crystal & case & theory & remark & result \\
\hline
isolated neutral Si–W atom pair & lowest-energy electronic solution found, head-on encounter, energy as E$_{CM}$ & scalar-relativistic ωB97M-V & not checked against measurements; lacks spin-orbit coupling, which matters here & distance of closest approach r$_0$ at E = 1 eV 1.763 Å; distance of closest approach r$_0$ at E = 3 eV 1.682 Å; distance of closest approach r$_0$ at E = 10 eV 1.515 Å; distance of closest approach r$_0$ at E = 30 eV 1.299 Å; distance of closest approach r$_0$ at E = 100 eV 1.035 Å \\
isolated neutral Tc–Ru atom pair & lowest-energy electronic solution found, head-on encounter, energy as E$_{CM}$ & scalar-relativistic LDA & not checked against measurements & distance of closest approach r$_0$ at E = 1 eV 1.562 Å; distance of closest approach r$_0$ at E = 3 eV 1.529 Å; distance of closest approach r$_0$ at E = 10 eV 1.443 Å; distance of closest approach r$_0$ at E = 30 eV 1.308 Å; distance of closest approach r$_0$ at E = 100 eV 1.106 Å; distance of closest approach r$_0$ at E = 300 eV 0.902 Å \\
isolated neutral Al–Mn atom pair & lowest-energy electronic solution found, head-on encounter, energy as E$_{CM}$ & scalar-relativistic r²SCAN & not checked against measurements & distance of closest approach r$_0$ at E = 1 eV 1.806 Å; distance of closest approach r$_0$ at E = 3 eV 1.651 Å; distance of closest approach r$_0$ at E = 10 eV 1.404 Å; distance of closest approach r$_0$ at E = 30 eV 1.155 Å; distance of closest approach r$_0$ at E = 100 eV 0.897 Å; distance of closest approach r$_0$ at E = 300 eV 0.657 Å \\
isolated neutral Li–Kr atom pair & lowest-energy electronic solution found, head-on encounter, energy as E$_{CM}$ & scalar-relativistic PBE0 & not checked against measurements & distance of closest approach r$_0$ at E = 1 eV 1.955 Å; distance of closest approach r$_0$ at E = 3 eV 1.659 Å; distance of closest approach r$_0$ at E = 10 eV 1.341 Å; distance of closest approach r$_0$ at E = 30 eV 1.037 Å; distance of closest approach r$_0$ at E = 100 eV 0.709 Å; distance of closest approach r$_0$ at E = 300 eV 0.4882 Å \\
isolated neutral Fe–Br atom pair & lowest-energy electronic solution found, head-on encounter, energy as E$_{CM}$ & scalar-relativistic MP2 & not checked against measurements; less sure, as one determinant describes the pair poorly & distance of closest approach r$_0$ at E = 1 eV 1.703 Å; distance of closest approach r$_0$ at E = 3 eV 1.610 Å \\
homonuclear pair of neutral thallium atoms in isolation & lowest-energy electronic solution found, head-on encounter, energy as E$_{CM}$ & scalar-relativistic MP2 & not checked against measurements; lacks spin-orbit coupling, which matters here & distance of closest approach r$_0$ at E = 1 eV 2.205 Å; distance of closest approach r$_0$ at E = 3 eV 2.069 Å; distance of closest approach r$_0$ at E = 10 eV 1.851 Å; distance of closest approach r$_0$ at E = 30 eV 1.612 Å; distance of closest approach r$_0$ at E = 100 eV 1.336 Å \\
isolated neutral Ne–Lu atom pair & lowest-energy electronic solution found, head-on encounter, energy as E$_{CM}$ & scalar-relativistic Hartree-Fock & not checked against measurements & distance of closest approach r$_0$ at E = 1000 eV 0.505 Å; distance of closest approach r$_0$ at E = 3000 eV 0.3462 Å \\
an isolated pair of neutral Kr and Pb atoms & lowest electronic state found, head-on collision, by centre-of-mass energy & scalar-relativistic PBE0 & not checked against measurements & distance of closest approach r$_0$ at E = 300 eV 0.976 Å; distance of closest approach r$_0$ at E = 1000 eV 0.722 Å; distance of closest approach r$_0$ at E = 3000 eV 0.524 Å \\
isolated neutral Rb–La atom pair & lowest-energy electronic solution found, head-on encounter, energy as E$_{CM}$ & scalar-relativistic LDA & not checked against measurements & distance of closest approach r$_0$ at E = 1000 eV 0.697 Å; distance of closest approach r$_0$ at E = 3000 eV 0.4943 Å \\
isolated neutral Mn–Xe atom pair & lowest-energy electronic solution found, head-on encounter, energy as E$_{CM}$ & scalar-relativistic CCSD(T) & not checked against measurements & distance of closest approach r$_0$ at E = 1 eV 2.622 Å; distance of closest approach r$_0$ at E = 3 eV 2.175 Å; distance of closest approach r$_0$ at E = 10 eV 1.774 Å; distance of closest approach r$_0$ at E = 30 eV 1.451 Å; distance of closest approach r$_0$ at E = 100 eV 1.133 Å; distance of closest approach r$_0$ at E = 300 eV 0.875 Å \\
isolated neutral Be–Ru atom pair & lowest-energy electronic solution found, head-on encounter, energy as E$_{CM}$ & scalar-relativistic PBE0 & not checked against measurements & distance of closest approach r$_0$ at E = 1000 eV 0.3546 Å; distance of closest approach r$_0$ at E = 3000 eV 0.2156 Å \\
an isolated pair of neutral Cl and Ta atoms & lowest electronic state found, head-on collision, by centre-of-mass energy & scalar-relativistic MP2 & not checked against measurements; lacks spin-orbit coupling, which matters here; less sure, as one determinant describes the pair poorly & distance of closest approach r$_0$ at E = 1 eV 1.705 Å; distance of closest approach r$_0$ at E = 3 eV 1.646 Å \\
isolated neutral Ti–Mo atom pair & lowest-energy electronic solution found, head-on encounter, energy as E$_{CM}$ & scalar-relativistic LDA & not checked against measurements & distance of closest approach r$_0$ at E = 1000 eV 0.578 Å; distance of closest approach r$_0$ at E = 3000 eV 0.3984 Å \\
isolated neutral Se–Os atom pair & lowest-energy electronic solution found, head-on encounter, energy as E$_{CM}$ & scalar-relativistic MP2 & not checked against measurements; lacks spin-orbit coupling, which matters here & distance of closest approach r$_0$ at E = 1 eV 1.737 Å; distance of closest approach r$_0$ at E = 3 eV 1.682 Å; distance of closest approach r$_0$ at E = 10 eV 1.559 Å; distance of closest approach r$_0$ at E = 30 eV 1.385 Å; distance of closest approach r$_0$ at E = 100 eV 1.149 Å \\
isolated neutral V–Pd atom pair & lowest-energy electronic solution found, head-on encounter, energy as E$_{CM}$ & scalar-relativistic ωB97M-V & not checked against measurements & distance of closest approach r$_0$ at E = 1 eV 1.772 Å; distance of closest approach r$_0$ at E = 3 eV 1.664 Å; distance of closest approach r$_0$ at E = 10 eV 1.472 Å; distance of closest approach r$_0$ at E = 30 eV 1.268 Å; distance of closest approach r$_0$ at E = 100 eV 1.026 Å; distance of closest approach r$_0$ at E = 300 eV 0.808 Å \\
isolated neutral Si–Zr atom pair & lowest-energy electronic solution found, head-on encounter, energy as E$_{CM}$ & scalar-relativistic LDA & not checked against measurements & distance of closest approach r$_0$ at E = 1000 eV 0.516 Å; distance of closest approach r$_0$ at E = 3000 eV 0.3424 Å \\
isolated neutral Cl–Pd atom pair & lowest-energy electronic solution found, head-on encounter, energy as E$_{CM}$ & scalar-relativistic r²SCAN & not checked against measurements & distance of closest approach r$_0$ at E = 1000 eV 0.561 Å; distance of closest approach r$_0$ at E = 3000 eV 0.3836 Å \\
isolated neutral Co–Mo atom pair & lowest-energy electronic solution found, head-on encounter, energy as E$_{CM}$ & scalar-relativistic MP2 & not checked against measurements; far from CCSD(T), as second order isn't enough & distance of closest approach r$_0$ at E = 1 eV 1.505 Å; distance of closest approach r$_0$ at E = 3 eV 1.460 Å; distance of closest approach r$_0$ at E = 10 eV 1.345 Å; distance of closest approach r$_0$ at E = 30 eV 1.202 Å \\
isolated neutral H–Pd atom pair & lowest-energy electronic solution found, head-on encounter, energy as E$_{CM}$ & scalar-relativistic ωB97M-V & not checked against measurements & distance of closest approach r$_0$ at E = 1000 eV 0.1923 Å; distance of closest approach r$_0$ at E = 3000 eV 0.1032 Å \\
isolated neutral Ru–Pd atom pair & lowest-energy electronic solution found, head-on encounter, energy as E$_{CM}$ & scalar-relativistic MP2 & not checked against measurements & distance of closest approach r$_0$ at E = 30 eV 1.379 Å; distance of closest approach r$_0$ at E = 100 eV 1.136 Å; distance of closest approach r$_0$ at E = 300 eV 0.916 Å; distance of closest approach r$_0$ at E = 1000 eV 0.693 Å; distance of closest approach r$_0$ at E = 3000 eV 0.4947 Å \\
isolated neutral Mg–Pd atom pair & lowest-energy electronic solution found, head-on encounter, energy as E$_{CM}$ & scalar-relativistic MP2 & not checked against measurements & distance of closest approach r$_0$ at E = 3000 eV 0.3407 Å \\
isolated neutral Co–Rh atom pair & lowest-energy electronic solution found, head-on encounter, energy as E$_{CM}$ & scalar-relativistic MP2 & not checked against measurements & distance of closest approach r$_0$ at E = 100 eV 1.014 Å; distance of closest approach r$_0$ at E = 300 eV 0.806 Å; distance of closest approach r$_0$ at E = 1000 eV 0.603 Å; distance of closest approach r$_0$ at E = 3000 eV 0.4281 Å \\
isolated neutral Li–Pb atom pair & lowest-energy electronic solution found, head-on encounter, energy as E$_{CM}$ & scalar-relativistic LDA & not checked against measurements & distance of closest approach r$_0$ at E = 300 eV 0.565 Å; distance of closest approach r$_0$ at E = 1000 eV 0.3665 Å; distance of closest approach r$_0$ at E = 3000 eV 0.2283 Å \\
isolated neutral C–Pb atom pair & lowest-energy electronic solution found, head-on encounter, energy as E$_{CM}$ & scalar-relativistic Hartree-Fock & not checked against measurements & distance of closest approach r$_0$ at E = 300 eV 0.678 Å; distance of closest approach r$_0$ at E = 1000 eV 0.4653 Å; distance of closest approach r$_0$ at E = 3000 eV 0.3075 Å \\
isolated neutral Br–Te atom pair & lowest-energy electronic solution found, head-on encounter, energy as E$_{CM}$ & scalar-relativistic MP2 & not checked against measurements & distance of closest approach r$_0$ at E = 1 eV 1.963 Å; distance of closest approach r$_0$ at E = 3 eV 1.880 Å; distance of closest approach r$_0$ at E = 10 eV 1.710 Å; distance of closest approach r$_0$ at E = 30 eV 1.487 Å; distance of closest approach r$_0$ at E = 100 eV 1.192 Å; distance of closest approach r$_0$ at E = 300 eV 0.929 Å \\
isolated neutral Li–Ag atom pair & lowest-energy electronic solution found, head-on encounter, energy as E$_{CM}$ & scalar-relativistic LDA & not checked against measurements & distance of closest approach r$_0$ at E = 1000 eV 0.3251 Å; distance of closest approach r$_0$ at E = 3000 eV 0.1927 Å \\
isolated neutral N–Sc atom pair & lowest-energy electronic solution found, head-on encounter, energy as E$_{CM}$ & scalar-relativistic r²SCAN & not checked against measurements; the basis may hold a barely bound electron too tightly & distance of closest approach r$_0$ at E = 300 eV 0.543 Å \\
isolated neutral Ta–Tl atom pair & lowest-energy electronic solution found, head-on encounter, energy as E$_{CM}$ & scalar-relativistic CCSD(T) & not checked against measurements & distance of closest approach r$_0$ at E = 300 eV 1.023 Å \\
isolated neutral Ar–Co atom pair & lowest-energy electronic solution found, head-on encounter, energy as E$_{CM}$ & scalar-relativistic Hartree-Fock & not checked against measurements & distance of closest approach r$_0$ at E = 1000 eV 0.4893 Å; distance of closest approach r$_0$ at E = 3000 eV 0.3273 Å \\
an isolated pair of neutral B and O atoms & lowest electronic state found, head-on collision, by centre-of-mass energy & scalar-relativistic LDA & not checked against measurements & distance of closest approach r$_0$ at E = 1 eV 0.863 Å; distance of closest approach r$_0$ at E = 3 eV 0.844 Å; distance of closest approach r$_0$ at E = 10 eV 0.790 Å; distance of closest approach r$_0$ at E = 30 eV 0.694 Å; distance of closest approach r$_0$ at E = 100 eV 0.535 Å; distance of closest approach r$_0$ at E = 300 eV 0.3477 Å \\
isolated neutral Hg–Tl atom pair & lowest-energy electronic solution found, head-on encounter, energy as E$_{CM}$ & scalar-relativistic LDA & not checked against measurements; lacks spin-orbit coupling, which matters here & distance of closest approach r$_0$ at E = 1 eV 2.251 Å; distance of closest approach r$_0$ at E = 3 eV 2.089 Å; distance of closest approach r$_0$ at E = 10 eV 1.854 Å; distance of closest approach r$_0$ at E = 30 eV 1.610 Å; distance of closest approach r$_0$ at E = 100 eV 1.327 Å \\
isolated neutral V–Os atom pair & lowest-energy electronic solution found, head-on encounter, energy as E$_{CM}$ & scalar-relativistic LDA & not checked against measurements & distance of closest approach r$_0$ at E = 300 eV 0.839 Å; distance of closest approach r$_0$ at E = 1000 eV 0.631 Å; distance of closest approach r$_0$ at E = 3000 eV 0.4537 Å \\